{"compound": "1L-GeI₂/1L-PbI₂", "method": "r²SCAN+rVV10 with HSE06 band edges", "ΔE_c (GeI₂ relative to PbI₂) [eV]": 0.657}
{"compound": "film of InGaO₃(0001) on AgCoO₂(0001)", "method": "r²SCAN+rVV10 with HSE06 band edges", "ΔE_v (InGaO₃ relative to AgCoO₂) [eV]": -2.22, "ΔE_c (InGaO₃ relative to AgCoO₂) [eV]": -1.72}
{"compound": "a-ZrO₂ with a Ti₃Co metal gate", "method": "r2SCAN meta-GGA", "remark": "a learned potential made the glass; this method failed a lab check: effective work function on HfO₂", "effective work function (EWF) [eV]": 3.70}
{"compound": "Ge0.875Sn0.125/Si0.28125Ge0.71875 on Ge0.9Sn0.1(001)", "method": "HSE06 with spin–orbit coupling", "ΔE_c (Si₀.₂₈₁₂₅Ge₀.₇₁₈₇₅ relative to Ge₀.₈₇₅Sn₀.₁₂₅) [eV]": 0.0258, "ΔE_v (Ge₀.₈₇₅Sn₀.₁₂₅ relative to Si₀.₂₈₁₂₅Ge₀.₇₁₈₇₅) [eV]": 0.208, "calculated band gap E_g of Ge₀.₈₇₅Sn₀.₁₂₅ [eV]": 0.280, "calculated band gap E_g of Si₀.₂₈₁₂₅Ge₀.₇₁₈₇₅ [eV]": 0.514}
{"compound": "film of SrSn(001) on Ga₃PO₇(11-20)", "method": "r²SCAN+rVV10", "closest atomic contact across the interface [Å]": 2.37, "dipole-induced potential shift at the interface [eV]": -0.767}
{"compound": "CoAl(110)–LaScO₃(100) (orthorhombic perovskite type) interface", "method": "r²SCAN+rVV10 with HSE06 band edges", "Schottky barrier to the conduction band [eV]": 2.53}
{"compound": "Pmmn Cu3Al(100) on Fm-3m LaH2(111)", "method": "r²SCAN+rVV10", "work per unit area to separate the interface into two free surfaces [J/m2]": 1.96, "closest atomic contact across the interface [Å]": 1.76, "contact potential difference Φ(Cu₃Al) − Φ(LaH₂) [eV]": 2.32}
{"compound": "P63/mcm Ti5Si3(10-10) on Pnma Ba3GeO(010)", "method": "r²SCAN+rVV10", "remark": "this method failed a lab check: work of separation", "work per unit area to separate the interface into two free surfaces [J/m2]": 1.73}
{"compound": "Ga₀.₇₅Al₀.₂₅P/ZnSe₀.₅S₀.₅ heterojunction on a (110) AlP substrate", "method": "HSE06 with spin–orbit coupling", "remark": "this method failed a lab check: barrier for electrons", "ΔE_c (ZnSe0.5S0.5 relative to Ga0.75Al0.25P) [eV]": 0.0414}
{"compound": "Fm-3m Au(100) on Pmmm KAuO2(010)", "method": "r²SCAN+rVV10", "closest atomic contact across the interface [Å]": 3.33, "dipole-induced potential shift at the interface [eV]": 2.14}
{"compound": "Y₂ZrN₃", "space_group": "P-3m1, no. 164", "method": "r2SCAN meta-GGA", "mass per unit volume [g/cm^3]": 6.33, "formation energy with respect to competing phases [meV atom⁻¹]": 6, "cohesion energy [eV/atom]": 6.69, "DOS at E_F [per eV per atom]": 0.18}
{"compound": "film of ZrW₂(110) on NdAlO₃(10-14)", "method": "r²SCAN+rVV10", "remark": "this method failed a lab check: work of separation", "work per unit area to separate the interface into two free surfaces [J/m2]": 2.39}
{"compound": "film of Zr₃Te(100) on Cu(100)", "method": "r²SCAN+rVV10", "work per unit area to separate the interface into two free surfaces [J/m2]": 2.60, "closest atomic contact across the interface [Å]": 2.50, "contact potential difference Φ(Zr₃Te) − Φ(Cu) [eV]": -1.36}
{"compound": "PdSi(101)/YOF(0001), coincidence cell 2", "method": "r²SCAN+rVV10 with HSE06 band edges", "remark": "this method failed a lab check: a barrier's change between two metals on one substrate", "Schottky barrier to the conduction band [eV]": 3.60, "Schottky barrier to the valence band [eV]": 3.06}
{"compound": "film of Zr₂N₂S(0001) on Sr₃V₂O₈(0001)", "method": "r²SCAN+rVV10", "work per unit area to separate the interface into two free surfaces [J/m2]": 0.791, "closest atomic contact across the interface [Å]": 2.07, "dipole-induced potential shift at the interface [eV]": 3.11}
{"compound": "amorphous Al0.9Sn0.1O1.55 on GaN", "method": "r²SCAN with hybrid band edges", "remark": "a learned potential made the glass", "hole injection barrier [eV]": 1.62}
{"compound": "film of Sb₂Te₃(0001) on Sr₃As₄(010)", "method": "r²SCAN+rVV10 with HSE06 band edges", "ΔE_v (Sb₂Te₃ relative to Sr₃As₄) [eV]": 0.0926, "ΔE_c (Sb₂Te₃ relative to Sr₃As₄) [eV]": -0.826}
{"compound": "Sc3FeC4", "space_group": "Immm", "method": "r2SCAN meta-GGA", "largest local moment [μ_B]": 2.26, "magnetic polarization J [T]": 0.06, "magnitude of the spin polarization at the Fermi level [%]": 4, "energy gain of the FM state over the most stable alternative spin configuration [meV per magnetic atom]": -42}
{"compound": "a-HfO₂ with an IrTi metal gate", "method": "r²SCAN with HSE06 band edges", "remark": "a learned potential made the glass; doubtful", "Schottky barrier to the valence band [eV]": 3.99}
{"compound": "Fd-3m Lu2Ti2O7(100) on C2/c BiVO4(010)", "method": "r²SCAN+rVV10 with HSE06 band edges", "ΔE_v (Lu₂Ti₂O₇ relative to BiVO₄) [eV]": 0.427, "ΔE_c (Lu₂Ti₂O₇ relative to BiVO₄) [eV]": 1.56}
{"compound": "Ba₂MgGe₂O₇", "space_group": "P-42₁m, no. 113", "method": "r2SCAN meta-GGA", "cell volume per atom [Å³ per atom]": 16}
{"compound": "Pm-3m ScPt3(100) on Fm-3m RbI(100)", "method": "r²SCAN+rVV10", "remark": "this method failed a lab check: work of separation", "work per unit area to separate the interface into two free surfaces [J/m2]": 0.690}
{"compound": "Cr₂AlC(0001)/RbTmO₂(0001), coincidence cell 3", "method": "r²SCAN+rVV10 with HSE06 band edges", "remark": "this method failed a lab check: a barrier's change between two metals on one substrate; 4f levels left out", "Schottky barrier to the conduction band [eV]": 4.38, "Schottky barrier to the valence band [eV]": 0.741}
{"compound": "film of NaBiO₃(0001) on CaMg₂N₂(0001)", "method": "r²SCAN+rVV10 with HSE06 band edges", "ΔE_v (NaBiO₃ relative to CaMg₂N₂) [eV]": -2.83, "ΔE_c (NaBiO₃ relative to CaMg₂N₂) [eV]": -3.50}